According to r²SCAN+rVV10, an α-In2Se3-type monolayer of AlInS3 (S-Al-S-In-S from the bottom) (relaxed from a polar start, fourfold metal below and sixfold above) (remark: not checked against measurements; another form is lower than the polar one) has a distance from 4-fold coordinated aluminum to the nearest sulfur atom of 2.16 Å, a largest Al-S separation within the 4-atom coordination shell of Al of 2.35 Å, a distance from 6-fold coordinated indium to the nearest sulfur atom of 2.50 Å and a largest In-S separation within the 6-atom coordination shell of In of 2.74 Å.